formula & symmetry & case & theory & result \\
\hline
Cs2SeBr6 & Fm-3m & +2.4% uniaxial strain along [111], other dimensions held & DFT (PBEsol) & lowest q = 0 optical phonon frequency ν_opt (minus sign if imaginary) 33.74 cm⁻¹; ⟨ε∞⟩ 4.348; zero-frequency electronic refractive index (directional average) 2.085; birefringence n∥ − n⊥ relative to the optic axis -0.036 \\
RuCoNi2Al4 & R-3m & - & SevenNet-0 (machine-learned potential) & lowest q = 0 optical phonon frequency ν_opt (minus sign if imaginary) 109.7 cm⁻¹ \\
aluminum antimonide (AlSb) & No. 59 & (100) in-plane biaxial strain of -1.6% & r2SCAN meta-GGA & lowest q = 0 optical phonon frequency ν_opt (minus sign if imaginary) -28.04 cm⁻¹ \\
4H-copper & - & +0.5% [11-20] uniaxial strain & EAM (force field) & lowest q = 0 optical phonon frequency ν_opt (minus sign if imaginary) 75.08 cm⁻¹ \\